First-principles data

Formula & Space group & System & Method & Remark & Result \\
\hline
NbS & P-3m1 & Sc_Nb, 1 of 18 replaced & DFT-r2SCAN & - & density of electronic states g(E) within roughly 0.4 eV on either side of the Fermi level 0.555 states/eV per atom \\
AlPt2 & Pnma & - & DFT-r2SCAN & - & Debye temperature from elastic constants 282.2 K \\
TiI2O7 & Cmc2_1 & N_O (site 1 of 4), 1 of 28 replaced & DD-RSH-CAM & - & theoretical E_gap (HOMO-LUMO) 2.389 eV; total magnetization of the cell 1 Bohr magnetons; largest local spin magnetic moment μ_spin 0.700 Bohr magnetons \\
Sn2In3NiY3 & P-62m & - & DFT-PBEsol & - & volume 23.0 Å3/atom \\
Mo2W2V7(100) slab & C2/m & 10.8 Å thick & HSE03 & - & density of electronic states g(E) within roughly 0.2 eV on either side of the Fermi level 0.838 states/eV per atom \\
AlNiCa(010) slab & Pbcm & 11.2 Å thick & vdW-DF2 & - & density of electronic states g(E) within roughly 0.2 eV on either side of the Fermi level 0.579 states/eV per atom \\
BiSbGeO5 & Cm & - & SCAN & doubtful: it includes the strain energy of another functional's geometry & enthalpy of formation -1.51 eV/atom \\
Fe3Al4 & I4/mmm & - & MACE-MPA-0 (machine-learned potential) & - & volume 12.7 Å3/atom \\
CrMo2NbN4 & P3m1 & - & r2SCAN+SOC & - & density of electronic states g(E) within roughly 0.4 eV on either side of the Fermi level 0.500 states/eV per atom \\
TiNi6Ge4 & P-6m2 & - & DFT-PBEsol & - & volume 12.6 Å3/atom \\
PdFeSb4 & P2_1/c & - & optB88-vdW & doubtful: it includes the strain energy of another functional's geometry & enthalpy of formation 0.04 eV/atom \\
SnCd3Se4 & I-42m & Pb_Sn, 1 of 4 replaced & DFT-r2SCAN & - & a-axis lattice constant 6.308 Å; c-axis length 12.51 Å; avg. dopant–NN distance (4 neighbors) 2.936 Å; change in average atomic volume 0.282 % \\
NiRh2 & Pmmn & - & r2SCAN+rVV10 & - & density of electronic states g(E) within roughly 0.2 eV on either side of the Fermi level 1.115 states/eV per atom; electron spin polarization in an energy window around E_F -11.33 %; largest local spin magnetic moment μ_spin 0.888 Bohr magnetons \\
Bi3Ag4Ba2Sb & P-4m2 & neutral V_Ag (site 3 of 3), 30-atom cell, μ_i = μ_i(pure element) & DFT-r2SCAN & - & formation energy 0.19 eV \\
Y4CTe2 & C2/m & - & DFT-HSE06 & doubtful: it includes the strain energy of another functional's geometry & enthalpy of formation -1.08 eV/atom \\
Rb2TeBr3ClI2 & Cm & - & DFT-PBEsol & - & volume 36.5 Å3/atom \\
ZnAg6Ca2(0001) slab & P-3m1 & 12.1 Å thick & MGGAC & doubtful & density of electronic states g(E) within roughly 0.2 eV on either side of the Fermi level 0.286 states/eV per atom \\
Mo2Zn3O9 & P2_1/m & Re_Zn (site 3 of 3), 1 of 6 replaced & DFT-HSE06 & - & a-axis lattice constant 8.150 Å; b lattice parameter 7.052 Å; c-axis length 8.311 Å; avg. dopant–NN distance (5 neighbors) 2.009 Å; change in average atomic volume 0.267 % \\
CrV(010) slab & Cmmm & 8.3 Å thick & r2SCAN+rVV10 & - & theoretical E_g 0.00 eV \\
Sn2Ag3Au4 & C2/m & - & r2SCAN+D3(BJ) & - & density of electronic states g(E) within roughly 0.2 eV on either side of the Fermi level 0.233 states/eV per atom \\
GaIr2Ca2Si & P4mm & Na_Ca (8-fold site), 1 of 8 replaced & DFT-HSE06 & - & substitution energy 0.93 eV \\
ZrSc2S3 & P6_3/mmc & neutral V_Sc, 36 atoms per supercell & DFT-PBEsol & - & density of electronic states g(E) within roughly 0.4 eV on either side of the Fermi level 0.443 states/eV per atom \\
CuTiZr & P4/nmm & - & DFT-r2SCAN & - & compression modulus 117 GPa \\
ZnCd6MgSe8 & I-4m2 & neutral V_Se (next to 3 Cd and 1 Mg), 32-atom cell, μ_i = μ_i(pure element) & vdW-DF3-opt2 & doubtful: it includes the strain energy of another functional's geometry & formation energy 2.60 eV \\
V4NbZr & F-43m & Ta_V, 1 of 16 replaced & DFT-PBEsol & - & density of electronic states g(E) within roughly 0.4 eV on either side of the Fermi level 1.474 states/eV per atom \\
HgCd2S2Se(010) slab & Imm2 & 8.4 Å thick & r2SCAN+D3(BJ) & - & valence band maximum below the vacuum level 5.82 eV \\
PtNaRbF6 & P312 & neutral Ar_i, 27-atom cell, μ_i = μ_i(pure element) & DFT-HSE06 & doubtful: it includes the strain energy of another functional's geometry & formation energy 0.68 eV \\
Cu2NiRh & R-3m & - & MS-B86bl & - & magnetic moment per atom 0.21 μB/atom \\
Y5Sb3 & P63/mcm & Pb substituting for Sb, 1 in 12 & HSE03 & - & density of electronic states g(E) within roughly 0.4 eV on either side of the Fermi level 0.669 states/eV per atom \\
Y3AlC3 & Pmma & Sn substituting for Al, 1 in 4 & r2SCAN+SOC & doubtful: it includes the strain energy of another functional's geometry & substitution energy -0.18 eV \\
Cd3SSeTe & P6_3mc & - & Stillinger-Weber (force field) & - & Hill shear modulus 27.53 GPa; isotropic Young's modulus in the Voigt–Reuss–Hill (VRH) scheme 69.79 GPa; second-order elastic constant C11 85.17 GPa; second-order elastic constant C12 31.83 GPa; second-order elastic constant C13 30.03 GPa; second-order elastic constant C33 96.82 GPa \\
GaBaP2O8 & P-3 & Ge_P, 1 of 6 replaced & DFT-r2SCAN & - & density of electronic states g(E) within roughly 0.4 eV on either side of the Fermi level 0.735 states/eV per atom \\